First-principles data

According to r²SCAN, SrMg6Al2 in P4/mmm has a density of electronic states g(E) within roughly 0.2 eV on either side of the Fermi level of 0.356 states/eV per atom.